{"compound": "Nb_4 cluster on the clean TiN(100) surface", "system": "no chemical reaction with the support", "method": "RPBE", "remark": "the same calculation in r2SCAN+rVV10 missed its lab check; a much lower form may have been missed", "energy of the heaped or upright form less the flat-lying form [eV]": 3.48}